Within vdW-DF2, Ag(111) with adsorbed AlCl3 and no other surface species or termination layer (undissociated, 0.87 molecules/nm²) is found to have a shortest bond from adsorbate Al to surface Ag of 2.69 Å.